amorphous HfO2 with 6.7 OH per nm², Cl atom (bonded to Hf of the surface) of reacted WCl6 (split into Cl5W (on Hf and O) and Cl (on Hf)), coverage 0.84 per nm² by r²SCAN+rVV10 (remark: one small patch, and a learned potential made the glass; other products may be lower) => bond length between adsorbate Cl and surface Hf 2.50 Å, height above the topmost non-hydrogen atom of the adsorbate-free surface 0.8 Å